DFT results

1. C12H33F12N6NaO12Si2 (space group P-1): r2SCAN+rVV10 electron mass within layers 5.7 m_e, electron density of states mass 7.0 m_e, effective density of conduction states at 300 K 4.7e+20 per cm³, distance to the next conduction band 0.22 eV, hole density of states mass 23 m_e, effective density of valence states at 300 K 2.7e+21 per cm³
2. C12H18Cu4I4N4 (space group P-1): r2SCAN+rVV10 electron mass within layers 0.79 m_e, electron density of states mass 1.3 m_e, effective density of conduction states at 300 K 3.7e+19 per cm³, distance to the next conduction band 0.11 eV, hole mass 2.0 m_e, hole mass within layers 1.4 m_e
3. C12H8Cu2N4S3 (space group P2/c): r2SCAN+rVV10 electron mass within layers 5.9 m_e, electron density of states mass 6.7 m_e, effective density of conduction states at 300 K 4.3e+20 per cm³, distance to the next conduction band 0.00 eV, hole mass 5.1 m_e, hole mass within layers 3.6 m_e
4. PuBr3 (space group C2/m): r2SCAN+rVV10 electron mass within layers 7.0 m_e, electron density of states mass 7.7 m_e, effective density of conduction states at 300 K 5.3e+20 per cm³, distance to the next conduction band of its spin 0.00 eV, distance to the conduction bottom of the other spin 1.72 eV, hole mass 8.1 m_e
5. C6H5CuOS (space group P212121): r2SCAN+rVV10 electron mass within layers 0.81 m_e, electron density of states mass 1.7 m_e, effective density of conduction states at 300 K 5.4e+19 per cm³, distance to the next conduction band 0.00 eV, hole mass 1.1 m_e, hole mass within layers 0.76 m_e
6. AgSeH (space group Aem2): r2SCAN+rVV10 electron mass within layers 0.32 m_e, electron density of states mass 0.39 m_e, effective density of conduction states at 300 K 6e+18 per cm³, distance to the next conduction band 0.23 eV, hole mass 0.46 m_e, hole mass within layers 0.36 m_e
7. LuBi3O4Cl4 (space group Amm2): r2SCAN+rVV10 electron mass within layers 0.31 m_e, electron density of states mass 0.35 m_e, effective density of conduction states at 300 K 5.3e+18 per cm³, distance to the next conduction band 1.03 eV, hole mass 1.3 m_e, hole mass within layers 0.90 m_e
8. ScPSe3S (space group P-1): r2SCAN+rVV10 electron mass within layers 0.66 m_e, electron density of states mass 1.7 m_e, effective density of conduction states at 300 K 5.5e+19 per cm³, distance to the next conduction band 0.65 eV, hole mass 1.7 m_e, hole mass within layers 1.5 m_e
9. SrAl2Cl8 (space group P2/c): r2SCAN+rVV10 electron mass within layers 0.45 m_e, electron density of states mass 0.54 m_e, effective density of conduction states at 300 K 9.8e+18 per cm³, distance to the next conduction band 0.68 eV, hole mass 4.3 m_e, hole mass within layers 3.6 m_e
10. GaSbTe3 (space group P2_1/m): r2SCAN+rVV10 electron mass within layers 0.37 m_e, electron density of states mass 0.50 m_e, effective density of conduction states at 300 K 8.9e+18 per cm³, distance to the next conduction band 0.68 eV, hole mass 0.54 m_e, hole mass within layers 0.40 m_e
11. TlHS4 (space group P-1): r2SCAN+rVV10 electron mass within layers 0.87 m_e, electron density of states mass 0.92 m_e, effective density of conduction states at 300 K 2.2e+19 per cm³, distance to the next conduction band 0.84 eV, hole mass 1.6 m_e, hole mass within layers 1.7 m_e
12. NaIBr4 (space group C2/c): r2SCAN+rVV10 electron mass within layers 2.5 m_e, electron density of states mass 4.3 m_e, effective density of conduction states at 300 K 2.2e+20 per cm³, distance to the next conduction band 0.00 eV, hole mass 6.0 m_e, hole mass within layers 4.8 m_e
13. PbPuBr6 (space group C2/m): r2SCAN+rVV10 electron mass within layers 2.7 m_e, electron density of states mass 5.4 m_e, effective density of conduction states at 300 K 3.1e+20 per cm³, distance to the next conduction band of its spin 0.24 eV, distance to the conduction bottom of the other spin 1.18 eV, hole mass 0.97 m_e
14. GaTeBr (space group Cmc2_1): r2SCAN+rVV10 electron mass within layers 0.33 m_e, electron density of states mass 1.1 m_e, effective density of conduction states at 300 K 2.8e+19 per cm³, distance to the next conduction band 0.06 eV, hole mass 0.76 m_e, hole mass within layers 0.55 m_e
15. LiAuCl4 (space group C2/c): r2SCAN+rVV10 electron mass within layers 1.3 m_e, electron density of states mass 1.3 m_e, effective density of conduction states at 300 K 3.8e+19 per cm³, distance to the next conduction band 0.42 eV, hole mass 2.0 m_e, hole mass within layers 1.5 m_e
16. Mn2VBr6 (space group C2/m): r2SCAN+U+rVV10 electron mass within layers 1.3 m_e, electron density of states mass 4.5 m_e, effective density of conduction states at 300 K 2.4e+20 per cm³, distance to the next conduction band of its spin 0.15 eV, hole mass 7.4 m_e, hole mass within layers 5.0 m_e
17. TcSO6F (space group P2_1/c): r2SCAN+rVV10 electron mass within layers 15 m_e, electron density of states mass 18 m_e, effective density of conduction states at 300 K 1.9e+21 per cm³, distance to the next conduction band 0.00 eV, hole mass 9.9 m_e, hole mass within layers 7.0 m_e
18. NiN2S2 (space group C2/m): r2SCAN+rVV10 electron mass within layers 0.64 m_e, electron density of states mass 6.3 m_e, effective density of conduction states at 300 K 4e+20 per cm³, distance to the next conduction band 0.43 eV, hole mass 1.1 m_e, hole mass within layers 0.76 m_e
19. SbSeI (space group P2_1/m): r2SCAN+rVV10 electron mass within layers 0.20 m_e, electron density of states mass 0.32 m_e, effective density of conduction states at 300 K 4.6e+18 per cm³, distance to the next conduction band 0.61 eV, hole mass 1.1 m_e, hole mass within layers 1.1 m_e
20. In2TiF6 (space group C2/m): r2SCAN+U+rVV10 electron mass within layers 2.8 m_e, electron density of states mass 3.2 m_e, effective density of conduction states at 300 K 1.5e+20 per cm³, distance to the next conduction band 0.11 eV, hole mass 0.73 m_e, hole mass within layers 0.86 m_e
21. C2H5LiS (space group P2_1/c): r2SCAN+rVV10 electron mass within layers 1.0 m_e, electron density of states mass 0.96 m_e, effective density of conduction states at 300 K 2.4e+19 per cm³, distance to the next conduction band 0.52 eV, hole mass 4.1 m_e, hole mass within layers 6.4 m_e
22. alpha-MoCl3: r2SCAN+U+rVV10 electron mass within layers 7.7 m_e, electron density of states mass 14 m_e, effective density of conduction states at 300 K 1.3e+21 per cm³, distance to the next conduction band of its spin 0.01 eV, hole mass 3.1 m_e, hole mass within layers 3.7 m_e
23. YVSe2S2 (space group P-1): r2SCAN+rVV10 electron mass within layers 1.6 m_e, electron density of states mass 3.3 m_e, effective density of conduction states at 300 K 1.5e+20 per cm³, distance to the next conduction band 0.27 eV, hole mass 1.2 m_e, hole mass within layers 0.98 m_e
24. AgBSe2 (space group P-1): r2SCAN+rVV10 electron mass within layers 0.31 m_e, electron density of states mass 0.50 m_e, effective density of conduction states at 300 K 9e+18 per cm³, distance to the next conduction band 1.21 eV, hole mass 0.70 m_e, hole mass within layers 0.99 m_e